Calculated properties

Mg on Dy's site in Dy2O3 (space group Ia-3) (on the 8a site with 6 O neighbours at a mean 2.28 Å) was studied in DFT-HSE06 (remark: not checked against measurements), where its most positive stable charge state equals 3 e and its minimum stable charge state equals -1 e.
The H_N defect in Si2CN4 (space group Aea2) (at the 8b Wyckoff position with 1 C nearest neighbours, average distance 1.21 Å) was studied in r2SCAN with HSE06 band edges (remark: a further charge may be stable), where its most positive stable charge state equals 2 e.
Within r2SCAN with HSE06 band edges, Pt on Si's site in α-quartz SiO2 (space group P3221) (remark: a charge may not be stable; a further charge may be stable; the carriers may be the host's own) is found to have a most positive stable charge state of 2 e.
Within DFT-HSE06, Zn on In's site in bixbyite In2O3 (space group Ia-3) (on the 24d site with 6 O neighbours at a mean 2.19 Å) (remark: not checked against measurements) is found to have a most positive stable charge state of 2 e and a minimum stable charge state of -1 e.
La on Zn's site in Zn2SnO4 (space group P4122) (on the 4c site with 4 O neighbours at a mean 1.99 Å) was studied in DD-RSH-CAM (remark: a further charge may be stable; this method missed its lab check), where its most positive stable charge state equals 1 e and its minimum stable charge state equals 0.00 e.
The B_Ge defect in cristobalite-like GeSe2 (space group I-42d) was studied in DD-RSH-CAM (remark: a further charge may be stable; this method missed its lab check), where its most positive stable charge state equals 1 e and its minimum stable charge state equals -1 e.
Within DD-RSH-CAM, the Mg_i defect in alpha-Al2O3 (remark: a lower state may be missing; a further charge may be stable; this method missed its lab check) is found to have a most positive stable charge state of 2 e and a minimum stable charge state of 0.00 e.
The Sb_Te defect in 2H-MoTe2 was studied in DD-RSH-CAM (remark: a further charge may be stable; this method missed its lab check), where its most positive stable charge state equals 0.00 e and its minimum stable charge state equals -1 e.
Within DD-RSH-CAM, the Nb_Hf defect in monoclinic HfO2 (space group P21/c) (remark: this method missed its lab check) is found to have a most positive stable charge state of 1 e.
Within DFT-HSE06, the Sb_Zr defect in ordered Hf0.5Zr0.5O2 (space group Cmmm) (remark: this method missed its lab check) is found to have a most positive stable charge state of 1 e and a minimum stable charge state of -1 e.
Within r2SCAN with HSE06 band edges, the Cu_C defect in C (space group Fd-3m) (remark: a charge may not be stable; this method missed its lab check) is found to have a most positive stable charge state of 2 e.
Within DD-RSH-CAM, the I_Te defect in rhombohedral Sb2Te3 (6c site, 3-fold coordinated by antimony, average site–Sb distance 3.00 Å) (remark: a further charge may be stable; this method missed its lab check) is found to have a most positive stable charge state of 1 e and a minimum stable charge state of 0.00 e.